AsCrRu in No. 62; r²SCAN; As 4p electron count per atom (filled states): 3.6; occupied As 4p band center relative to the Fermi level: -5.11 eV
Pa2H5 in Ibam; r²SCAN; volume: 9.8 A^3/atom
CoLa$_4$Rh in No. 12; r²SCAN; volume: 31.0 A^3/atom
MgZn2-type Re$_2$Zr; r²SCAN; average Bader charge of Zr: 1.65 e; average Bader charge of Re: -0.83 e
CCaO$_3$ in No. 62; r²SCAN; m$_e$*: 1.40 m_e
AuGa$_2$Mg$_5$ in No. 55; r²SCAN; Au 5d electron count per atom (filled states): 9.8; occupied Au 5d band center relative to the Fermi level: -5.25 eV; Ga 4s electron count per atom (filled states): 1.7; occupied Ga 4s band center relative to the Fermi level: -6.10 eV; Ga 4p electron count per atom (filled states): 3.3; occupied Ga 4p band center relative to the Fermi level: -2.57 eV
La3Au2Sn2 in C2/m; r²SCAN; principal component of the electric field gradient at the tin site: 16.5 ×10²¹ V/m²; EFG asymmetry parameter η at the Sn site: 0.65
AcAtBi$_2$O$_4$ in No. 123; r²SCAN; electron DOS mass m$_{de}$: 0.22 m_e; effective density of states at the conduction band edge at 300 K: 2.6e+18 cm⁻³; energy separation to the next conduction band: 1.72 eV; hole mass: 0.61 m_e; hole DOS mass m$_{dh}$: 2.7 m_e; hole effective density of states (Nv) at 300 K: 1.1e+20 cm⁻³
α-MnTe in P63/mmc; r²SCAN+rVV10; average Bader charge of Mn: 1.00 e; average Bader charge of Te: -1.00 e
Al$_7$Ti in No. 225; r²SCAN; volume: 15.9 A^3/atom
PaCuPO in P4/nmm; r²SCAN; average imaginary part of the interband relative permittivity (800–2500 nm): 14
Sr4AgAuN in Cmcm; r²SCAN; principal component of the electric field gradient at the silver site: 3.50 ×10²¹ V/m²; EFG asymmetry parameter η at the Ag site: 0.02; principal component of the electric field gradient at the nitrogen site: 1.22 ×10²¹ V/m²; EFG asymmetry parameter η at the N site: 0.03; N quadrupolar coupling constant C$_Q$ (absolute value): 0.605 MHz; highest pure quadrupole resonance frequency of nitrogen: 0.459 MHz